DFT results

Task: estimate the DFT-r2SCAN result for an O atom (bonded to 1 In and 2 Ga; 2.60 Å from the defect) at an O vacancy with one H 4.3 Å away (charge -1; as H on metal; the missing O was bonded to 1 In and 2 Ga; the metals nearest to the vacant site are Ga at 1.6 Å, Ga at 1.7 Å, In at 1.8 Å, Ga at 2.7 Å and Ga at 4.2 Å) in amorphous In-Ga oxide (In:Ga = 1:1) (remark: not checked against measurements; a learned potential made the glass; metals trap two of the electrons, and in HSE06 such forms are almost never as stable as charge +1; without the cell's charged background, about 0.2 eV higher per unit of positive charge; with the core hole its sign may differ).
Answer: initial-state oxygen 1s core-electron binding energy minus its mean value in the film without defects 0.30 eV and defect-induced initial-state shift in the O 1s binding energy of the same atom 0.07 eV

Q: What does DFT-r2SCAN give for an O atom (bonded to 1 Ga and 2 Zn; to 2 Ga and 2 Zn without the defect; 2.59 Å from the defect) at an O vacancy with one H 3.9 Å away (charge -1; as H on metal; the missing O was bonded to 2 Ga and 2 Zn; the metals nearest to the vacant site are Ga at 1.4 Å, Ga at 1.7 Å, Ga at 2.1 Å, Ga at 3.0 Å and Ga at 3.6 Å) in amorphous Ga-Zn oxide (Ga:Zn = 5:1) (remark: not checked against measurements; a learned potential made the glass; metals trap two of the electrons; without the cell's charged background, about 0.2 eV higher per unit of positive charge; with the core hole its sign may differ)?
A: The initial-state oxygen 1s core-electron binding energy minus its mean value in the film without defects is -0.97 eV and the defect-induced initial-state shift in the O 1s binding energy of the same atom is -0.44 eV.

Task: estimate the DFT-r2SCAN result for an O atom (bonded to 2 In, 1 Ga and 1 Zn; 3.89 Å from the defect) at an O vacancy holding one H (charge -1; as H on metal; the missing O was bonded to 3 Ga and 1 Zn; nearest metals Ga at 1.5 Å, Ga at 1.8 Å, Zn at 2.2 Å, Ga at 2.4 Å and Zn at 3.4 Å) in amorphous In-Ga-Zn-O (In:Ga:Zn = 1:4:1) (remark: not checked against measurements; a learned potential made the glass; it may ionize in a larger cell; metals trap two of the electrons, and in HSE06 such forms are almost never as stable as charge +1; without the cell's charged background, about 0.2 eV higher per unit of positive charge; with the core hole its sign may differ).
Answer: initial-state oxygen 1s core-electron binding energy minus its mean value in the film without defects -0.13 eV and defect-induced initial-state shift in the O 1s binding energy of the same atom 0.04 eV

Q: What does DFT-r2SCAN give for an O atom (bonded to 2 In and 1 Zn; 3.68 Å from the defect) at an O vacancy with one H 2.1 Å away (charge -1; as H on metal; the missing O was bonded to 2 Ga and 1 Zn; the metals nearest to the vacant site are Ga at 1.4 Å, Ga at 1.4 Å, Zn at 1.9 Å, Ga at 3.8 Å and In at 3.8 Å) in amorphous InGaZnO4 of low density (5.24 g/cm³) (remark: not checked against measurements; a learned potential made the glass; metals trap two of the electrons, and in HSE06 such forms are almost never as stable as charge +1; without the cell's charged background, about 0.2 eV higher per unit of positive charge; with the core hole its sign may differ)?
A: The initial-state oxygen 1s core-electron binding energy minus its mean value in the film without defects is -0.23 eV and the defect-induced initial-state shift in the O 1s binding energy of the same atom is -0.01 eV.

Q: What does DFT-r2SCAN give for an O atom (bonded to 4 In; to 3 In without the defect; 3.04 Å from the defect) at an O vacancy (charge 0; the missing O was bonded to 3 In; nearest metals In at 1.5 Å, In at 2.2 Å, In at 2.6 Å, In at 3.5 Å and Zn at 3.5 Å) in amorphous In-Ga-Zn-O (In:Ga:Zn = 5:1:6) (remark: not checked against measurements; a learned potential made the glass; includes a lasting rearrangement of the glass; with the core hole its sign may differ)?
A: The initial-state oxygen 1s core-electron binding energy minus its mean value in the film without defects is -0.23 eV and the defect-induced initial-state shift in the O 1s binding energy of the same atom is 0.41 eV.

Q: What does DFT-r2SCAN give for an O atom (bonded to 2 Ga and 1 Zn; 2.87 Å from the defect) at interstitial H (charge +1; as a hydroxyl; nearest metals Ga at 2.4 Å, Ga at 2.5 Å, Zn at 2.5 Å, Ga at 2.6 Å and Ga at 3.4 Å) in Ga-Zn-O in the amorphous phase (Ga:Zn at. ratio 2:1) (remark: not checked against measurements; a learned potential made the glass; includes a lasting rearrangement of the glass; without the cell's charged background, about 0.2 eV higher per unit of positive charge; with the core hole its sign may differ)?
A: The initial-state oxygen 1s core-electron binding energy minus its mean value in the film without defects is 0.15 eV and the defect-induced initial-state shift in the O 1s binding energy of the same atom is 0.14 eV.

Task: estimate the DFT-r2SCAN result for an O atom (bonded to 1 In, 1 Ga and 2 Zn; 3.29 Å from the defect) at an O vacancy with one H 4.0 Å away (charge -1; as H on metal; the missing O was bonded to 2 In and 2 Zn; the metals nearest to the vacant site are In at 1.3 Å, In at 1.7 Å, In at 2.8 Å, Zn at 3.8 Å and Ga at 3.8 Å) in amorphous In-Ga-Zn-O (In:Ga:Zn = 3:1:2) (remark: not checked against measurements; a learned potential made the glass; metals trap two of the electrons, and in HSE06 such forms are almost never as stable as charge +1; without the cell's charged background, about 0.2 eV higher per unit of positive charge; with the core hole its sign may differ).
Answer: initial-state oxygen 1s core-electron binding energy minus its mean value in the film without defects 0.21 eV and defect-induced initial-state shift in the O 1s binding energy of the same atom 0.10 eV

Task: estimate the DFT-r2SCAN result for an O atom (bonded to 3 Ga; 2.92 Å from the defect) at an O vacancy holding one H (charge +1; as H on metal; the missing O was bonded to 3 Ga; nearest metals Ga at 1.7 Å, Ga at 2.1 Å, Ga at 2.2 Å, Ga at 3.4 Å and Ga at 3.6 Å) in In-Ga-O in the amorphous phase (In:Ga at. ratio 1:5) (remark: not checked against measurements; a learned potential made the glass; the structure isn't a minimum in HSE06; without the cell's charged background, about 0.2 eV higher per unit of positive charge; with the core hole its sign may differ).
Answer: initial-state oxygen 1s core-electron binding energy minus its mean value in the film without defects -0.06 eV and defect-induced initial-state shift in the O 1s binding energy of the same atom 0.16 eV

Q: What does DFT-r2SCAN give for an O atom (bonded to 1 In and 2 Ga; 2.48 Å from the defect) at an O vacancy holding one H (charge +1; as H on metal; the missing O was bonded to 1 In and 3 Ga; nearest metals Ga at 1.9 Å, Ga at 1.9 Å, Ga at 2.2 Å, In at 2.3 Å and Ga at 3.4 Å) in amorphous In-Ga oxide (In:Ga = 1:2) (remark: not checked against measurements; a learned potential made the glass; without the cell's charged background, about 0.2 eV higher per unit of positive charge; with the core hole its sign may differ)?
A: The initial-state oxygen 1s core-electron binding energy minus its mean value in the film without defects is 0.33 eV and the defect-induced initial-state shift in the O 1s binding energy of the same atom is 0.52 eV.

Q: What does DFT-r2SCAN give for an O atom (bonded to 1 In, 1 Ga and 1 Zn; 3.24 Å from the defect) at interstitial H (charge -1; as a hydroxyl; nearest metals Zn at 2.5 Å, Ga at 2.5 Å, Ga at 2.6 Å, Zn at 2.9 Å and Ga at 3.1 Å) in amorphous In-Ga-Zn oxide (In:Ga:Zn = 1:2:1) (remark: not checked against measurements; a learned potential made the glass; it may ionize in a larger cell; metals trap two of the electrons, and in HSE06 such forms are almost never as stable as charge +1; includes a lasting rearrangement of the glass; without the cell's charged background, about 0.2 eV higher per unit of positive charge; with the core hole its sign may differ)?
A: The initial-state oxygen 1s core-electron binding energy minus its mean value in the film without defects is -0.10 eV and the defect-induced initial-state shift in the O 1s binding energy of the same atom is -0.34 eV.

Q: What does DFT-r2SCAN give for an O atom (bonded to 3 In and 1 Zn; 3.17 Å from the defect) at an O vacancy (charge +2; the missing O was bonded to 2 In and 1 Zn; nearest metals Zn at 2.2 Å, In at 2.3 Å, In at 2.9 Å, Ga at 3.0 Å and In at 3.6 Å) in amorphous In-Ga-Zn oxide (In:Ga:Zn = 10:1:1) (remark: not checked against measurements; a learned potential made the glass; without the cell's charged background, about 0.2 eV higher per unit of positive charge; with the core hole its sign may differ)?
A: The initial-state oxygen 1s core-electron binding energy minus its mean value in the film without defects is 0.05 eV and the defect-induced initial-state shift in the O 1s binding energy of the same atom is 0.10 eV.

Q: What does DFT-r2SCAN give for an O atom (bonded to 3 In and 1 Zn; 3.29 Å from the defect) at an O vacancy (charge 0; the missing O was bonded to 2 In and 1 Ga; nearest metals In at 1.6 Å, Ga at 1.7 Å, In at 2.2 Å, In at 3.1 Å and Zn at 3.5 Å) in amorphous In-Ga-Zn-O (In:Ga:Zn = 3:1:1) (remark: not checked against measurements; a learned potential made the glass; with the core hole its sign may differ)?
A: The initial-state oxygen 1s core-electron binding energy minus its mean value in the film without defects is 0.10 eV and the defect-induced initial-state shift in the O 1s binding energy of the same atom is -0.29 eV.

Q: What does DFT-r2SCAN give for an O atom (bonded to 4 Zn; 3.06 Å from the defect) at interstitial H (charge +1; as a hydroxyl; nearest metals Zn at 2.2 Å, Ga at 2.3 Å, Zn at 2.4 Å, Zn at 2.6 Å and Ga at 2.6 Å) in Ga-Zn-O in the amorphous phase (Ga:Zn at. ratio 1:1) (remark: not checked against measurements; a learned potential made the glass; without the cell's charged background, about 0.2 eV higher per unit of positive charge; with the core hole its sign may differ)?
A: The initial-state oxygen 1s core-electron binding energy minus its mean value in the film without defects is 0.69 eV and the defect-induced initial-state shift in the O 1s binding energy of the same atom is 0.27 eV.

Task: estimate the DFT-r2SCAN result for an O atom (bonded to 4 In; 2.88 Å from the defect) at an O vacancy holding one H (charge +1; as H on metal; the missing O was bonded to 3 In; nearest metals In at 2.1 Å, In at 2.2 Å, In at 2.2 Å, In at 3.0 Å and In at 3.5 Å) in amorphous In-Ga-Zn-O (In:Ga:Zn = 4:1:1) (remark: not checked against measurements; a learned potential made the glass; without the cell's charged background, about 0.2 eV higher per unit of positive charge; with the core hole its sign may differ).
Answer: initial-state oxygen 1s core-electron binding energy minus its mean value in the film without defects 0.28 eV and defect-induced initial-state shift in the O 1s binding energy of the same atom 0.23 eV

Task: estimate the DFT-r2SCAN result for an O atom (bonded to 2 In and 1 Ga; 2.77 Å from the defect) at an O vacancy holding one H (charge +1; as H on metal; the missing O was bonded to 3 In and 1 Ga; nearest metals In at 2.2 Å, In at 2.2 Å, In at 2.2 Å, Ga at 2.3 Å and Ga at 4.0 Å) in In-Ga-O in the amorphous phase (In:Ga at. ratio 2:1) (remark: not checked against measurements; a learned potential made the glass; without the cell's charged background, about 0.2 eV higher per unit of positive charge; with the core hole its sign may differ).
Answer: initial-state oxygen 1s core-electron binding energy minus its mean value in the film without defects -0.15 eV and defect-induced initial-state shift in the O 1s binding energy of the same atom 0.30 eV

Q: What does DFT-r2SCAN give for an O atom (bonded to 4 In; 3.57 Å from the defect) at an O vacancy (charge +2; the missing O was bonded to 4 In; nearest metals In at 2.0 Å, In at 2.5 Å, In at 2.9 Å, In at 3.0 Å and Zn at 3.2 Å) in In-Zn-O in the amorphous phase (In:Zn at. ratio 5:1) (remark: not checked against measurements; a learned potential made the glass; includes a lasting rearrangement of the glass; without the cell's charged background, about 0.2 eV higher per unit of positive charge; with the core hole its sign may differ)?
A: The initial-state oxygen 1s core-electron binding energy minus its mean value in the film without defects is -0.28 eV and the defect-induced initial-state shift in the O 1s binding energy of the same atom is -0.03 eV.

Q: What does DFT-r2SCAN give for an O atom (neighbours Ga at 1.81 Å (which has 4 O), Zn at 1.94 Å (4 O), Zn at 2.02 Å (4 O), Zn at 2.21 Å (4 O)) in Ga-Zn-O in the amorphous phase (Ga:Zn at. ratio 1:2) (quenched, defect-free, sample ID 4) (remark: not checked against measurements; a learned potential made the glass)?
A: The initial-state oxygen 1s core-electron binding energy minus its mean value in the film without defects is 0.11 eV.

Task: estimate the DFT-r2SCAN result for an O atom (bonded to 2 In and 1 Ga; 3.63 Å from the defect) at interstitial H (charge +1; as a hydroxyl; nearest metals Ga at 2.4 Å, In at 2.6 Å, In at 2.7 Å, In at 2.9 Å and In at 3.1 Å) in In-Ga-O in the amorphous phase (In:Ga at. ratio 3:1) (remark: not checked against measurements; a learned potential made the glass; without the cell's charged background, about 0.2 eV higher per unit of positive charge; with the core hole its sign may differ).
Answer: initial-state oxygen 1s core-electron binding energy minus its mean value in the film without defects 0.48 eV and defect-induced initial-state shift in the O 1s binding energy of the same atom 0.06 eV

Q: What does DFT-r2SCAN give for an O atom (bonded to 3 In and 1 Ga; 2.88 Å from the defect) at an O vacancy holding one H (charge +1; as H on metal; the missing O was bonded to 1 In, 1 Ga and 1 Zn; nearest metals Ga at 1.8 Å, In at 2.1 Å, Zn at 2.3 Å, Ga at 3.1 Å and In at 3.7 Å) in amorphous In-Ga-Zn oxide (In:Ga:Zn = 3:2:1) (remark: not checked against measurements; a learned potential made the glass; without the cell's charged background, about 0.2 eV higher per unit of positive charge; with the core hole its sign may differ)?
A: The initial-state oxygen 1s core-electron binding energy minus its mean value in the film without defects is 0.74 eV and the defect-induced initial-state shift in the O 1s binding energy of the same atom is 0.20 eV.

Task: estimate the DFT-r2SCAN result for an O atom (bonded to 2 In and 2 Zn; 2.94 Å from the defect) at interstitial H (charge +1; as a hydroxyl; nearest metals Zn at 2.4 Å, Zn at 2.5 Å, Zn at 2.5 Å, In at 2.6 Å and Zn at 2.6 Å) in In-Zn-O in the amorphous phase (In:Zn at. ratio 1:2) (remark: not checked against measurements; a learned potential made the glass; without the cell's charged background, about 0.2 eV higher per unit of positive charge; with the core hole its sign may differ).
Answer: initial-state oxygen 1s core-electron binding energy minus its mean value in the film without defects -0.09 eV and defect-induced initial-state shift in the O 1s binding energy of the same atom 0.21 eV

Task: estimate the DFT-r2SCAN result for an O atom (bonded to 1 In and 3 Zn; 2.59 Å from the defect) at an O vacancy with one H 3.9 Å away (charge -1; as H on metal; the missing O was bonded to 1 In and 3 Zn; the metals nearest to the vacant site are Zn at 1.5 Å, Zn at 1.7 Å, Zn at 1.8 Å, Zn at 2.6 Å and Zn at 2.9 Å) in In-Zn-O in the amorphous phase (In:Zn at. ratio 1:3) (remark: not checked against measurements; a learned potential made the glass; metals trap two of the electrons, and in HSE06 such forms are almost never as stable as charge +1; without the cell's charged background, about 0.2 eV higher per unit of positive charge; with the core hole its sign may differ).
Answer: initial-state oxygen 1s core-electron binding energy minus its mean value in the film without defects -0.14 eV and defect-induced initial-state shift in the O 1s binding energy of the same atom -0.21 eV

Task: estimate the DFT-r2SCAN result for an O atom (bonded to 3 In and 1 Zn; 3.33 Å from the defect) at an O vacancy holding one H (charge -1; as H on metal; the missing O was bonded to 4 In; nearest metals In at 2.0 Å, In at 2.2 Å, In at 2.3 Å, In at 2.6 Å and Zn at 3.5 Å) in amorphous In-Zn oxide (In:Zn = 2:1) (remark: not checked against measurements; a learned potential made the glass; it may ionize in a larger cell; metals trap two of the electrons, and in HSE06 such forms are almost never as stable as charge +1; without the cell's charged background, about 0.2 eV higher per unit of positive charge; with the core hole its sign may differ).
Answer: initial-state oxygen 1s core-electron binding energy minus its mean value in the film without defects 0.20 eV and defect-induced initial-state shift in the O 1s binding energy of the same atom -0.02 eV

Q: What does DFT-r2SCAN give for an O atom (bonded to 4 Zn; 2.75 Å from the defect) at an O vacancy (charge 0; the missing O was bonded to 1 In and 2 Zn; nearest metals Zn at 1.7 Å, In at 1.8 Å, Zn at 2.3 Å, Zn at 3.4 Å and Zn at 3.5 Å) in In-Zn-O in the amorphous phase (In:Zn at. ratio 1:1) (remark: not checked against measurements; a learned potential made the glass; the structure isn't a minimum in HSE06; with the core hole its sign may differ)?
A: The initial-state oxygen 1s core-electron binding energy minus its mean value in the film without defects is 0.11 eV and the defect-induced initial-state shift in the O 1s binding energy of the same atom is 0.12 eV.

Q: What does DFT-r2SCAN give for an O atom (bonded to 1 In and 3 Zn; 3.22 Å from the defect) at an O vacancy holding one H (charge +1; as H on metal; the missing O was bonded to 4 Zn; nearest metals Zn at 1.9 Å, Zn at 2.0 Å, Zn at 2.1 Å, Zn at 3.1 Å and Zn at 3.1 Å) in In-Zn-O in the amorphous phase (In:Zn at. ratio 1:5) (remark: not checked against measurements; a learned potential made the glass; without the cell's charged background, about 0.2 eV higher per unit of positive charge; with the core hole its sign may differ)?
A: The initial-state oxygen 1s core-electron binding energy minus its mean value in the film without defects is -0.27 eV and the defect-induced initial-state shift in the O 1s binding energy of the same atom is -0.21 eV.

Q: What does DFT-r2SCAN give for an O atom (neighbours Ga at 1.95 Å (which has 4 O), In at 2.09 Å (4 O), In at 2.26 Å (5 O), In at 2.43 Å (6 O); 2.96 Å from the defect) at an O vacancy holding one H (charge +1; as H on metal; the missing O was bonded to 2 In and 2 Ga; nearest metals Ga at 1.9 Å, In at 2.3 Å, Ga at 2.5 Å, In at 2.8 Å and Ga at 3.6 Å) in amorphous In-Ga-Zn-O (In:Ga:Zn = 2:3:1) (remark: not checked against measurements; a learned potential made the glass; without the cell's charged background, about 0.2 eV higher per unit of positive charge; with the core hole its sign may differ)?
A: The initial-state oxygen 1s core-electron binding energy minus its mean value in the film without defects is 0.99 eV and the defect-induced initial-state shift in the O 1s binding energy of the same atom is 0.52 eV.

Task: estimate the DFT-r2SCAN result for an O atom (bonded to 1 In, 1 Ga and 1 Zn; 3.98 Å from the defect) at two interstitial H from a split H2 (charge 0; as one H on metal and a hydroxyl; the metals nearest to either H are Zn at 1.7 Å, Zn at 1.8 Å, Zn at 2.2 Å, In at 2.6 Å and In at 2.8 Å) in amorphous In-Ga-Zn-O (In:Ga:Zn = 2:1:3) (remark: not checked against measurements; a learned potential made the glass; with the core hole its sign may differ).
Answer: initial-state oxygen 1s core-electron binding energy minus its mean value in the film without defects -0.53 eV and defect-induced initial-state shift in the O 1s binding energy of the same atom -0.30 eV

Task: estimate the DFT-r2SCAN result for an O atom (bonded to 1 In, 2 Ga and 1 Zn; 3.00 Å from the defect) at an O vacancy holding one H (charge -1; as H on metal; the missing O was bonded to 2 In and 1 Ga; nearest metals In at 1.8 Å, In at 1.8 Å, Ga at 2.1 Å, In at 3.1 Å and Ga at 3.2 Å) in amorphous In-Ga-Zn oxide (In:Ga:Zn = 4:2:3) (remark: not checked against measurements; a learned potential made the glass; it may ionize in a larger cell; metals trap two of the electrons, and in HSE06 such forms are almost never as stable as charge +1; without the cell's charged background, about 0.2 eV higher per unit of positive charge; with the core hole its sign may differ).
Answer: initial-state oxygen 1s core-electron binding energy minus its mean value in the film without defects 0.13 eV and defect-induced initial-state shift in the O 1s binding energy of the same atom -0.14 eV

Task: estimate the DFT-r2SCAN result for an O atom (neighbours Zn at 1.92 Å (which has 4 O), Zn at 1.94 Å (4 O), Zn at 1.99 Å (4 O), Zn at 2.03 Å (4 O)) in Ga-Zn-O in the amorphous phase (Ga:Zn at. ratio 1:5) (quenched, defect-free, sample ID 6) (remark: not checked against measurements; a learned potential made the glass).
Answer: initial-state oxygen 1s core-electron binding energy minus its mean value in the film without defects 0.36 eV